Simulation summary

Within transition-state theory on rev-vdW-DF2//r²SCAN+rVV10, HfCl4 adsorbed on a full inhibitor layer of phenylphosphonic acid (bound by PhPO3H2 + OH* → PC6H5O3* + H* + H2O; 3.3 per nm²) on amorphous HfO2 surface with an OH density of 6.7 nm⁻² (1.19 nm² cell) (remark: not checked against measurements; it binds more strongly between the inhibitors; one patch of a glass that a learned potential made; rates may be too high at low temperature; with estimated vibrations) is found to have an Arrhenius activation energy Ea,des for desorption of the intact molecule, T = 250 °C of 0.84 eV, a decadic logarithm of the molecular desorption rate constant in s⁻¹ at 150 °C of 8.8, a decadic logarithm of the molecular desorption rate constant in s⁻¹ at 250 °C of 10.7 and a decadic logarithm of the molecular desorption rate constant in s⁻¹ at 350 °C of 12.0. HfCl4 adsorbed on a full inhibitor layer of (dimethylamino)trimethylsilane (bound by SiMe3(NMe2) + H* → SiC3H9* + C2H7N; 2.5 per nm²), less one molecule per cell, on low-cristobalite SiO2(101) carrying 4.9 single (non-geminal) silanols per nm² (1.63 nm² cell) was studied in transition-state theory on ωB97M-V//r²SCAN+rVV10 (remark: not checked against measurements; with estimated vibrations), where its Arrhenius activation energy Ea,des for desorption of the intact molecule, T = 250 °C equals 1.23 eV, its decadic logarithm of the molecular desorption rate constant in s⁻¹ at 150 °C equals 3.4, its decadic logarithm of the molecular desorption rate constant in s⁻¹ at 250 °C equals 6.3 and its decadic logarithm of the molecular desorption rate constant in s⁻¹ at 350 °C equals 8.2. Within transition-state theory on optB88-vdW//r²SCAN+rVV10, MoCl5 adsorbed on a full inhibitor layer of aniline (bound by aniline → C6H6N* + ½ H2; 2.7 per nm²) on clean W(110) surface (1.48 nm² cell) (remark: not checked against measurements; the inhibitors move aside, over an unknown barrier; with estimated vibrations) is found to have an Arrhenius activation energy Ea,des for desorption of the intact molecule, T = 400 °C of 3.78 eV, a decadic logarithm of the molecular desorption rate constant in s⁻¹ at 250 °C of -17.7, a decadic logarithm of the molecular desorption rate constant in s⁻¹ at 400 °C of -9.6 and a decadic logarithm of the molecular desorption rate constant in s⁻¹ at 550 °C of -4.5.